Calculated properties

We ran HSE06 hybrid DFT on MgZrSe$_{2}$ in P6$_{3}$/mmc (remark: doubtful) and found that its hole mass (harmonic mean over directions) is 0.338 m_e. When Cs$_{6}$RbKAu$_{4}$P$_{4}$ in Cm is calculated with r2SCAN meta-GGA, the hole mass (harmonic mean over directions) is 1.129 m_e and the energy of mixing from Cs3KAu2P2 and Cs3RbAu2P2 in the Pm structure is -0.263 meV/atom. We ran r2SCAN+D3(BJ) on Al$_{2}$S$_{2}$Se in C2/m and found that its hole mass (harmonic mean over directions) is 0.654 m_e, its shear modulus (Hill average) is 19.78 GPa, its Young's modulus (Hill average) is 50.09 GPa and its Poisson's ratio (Hill average) is 0.266. When a two-dimensional structure of WTe$_{2}$ in P$\bar{6}$m2 (2-layer-thick film) is calculated with rVV10, the hole mass (harmonic mean over directions) is 0.421 m_e. When AcHO$_{2}$ in P2$_{1}$/m is calculated with DFT-LDA (remark: doubtful), the hole mass (harmonic mean over directions) is 3.977 m_e. We ran DFT (PBEsol) on AgBiSF2 in Cmcm and found that its hole mass (harmonic mean over directions) is 1.458 m_e. We ran r2SCAN meta-GGA on Rb2CdF2Cl2 in I4/mmm and found that its hole mass (harmonic mean over directions) is 4.051 m_e. When Ga$_{4}$Al$_{2}$PAs$_{5}$ in R3 is calculated with r2SCAN meta-GGA, the hole mass (harmonic mean over directions) is 0.229 m_e.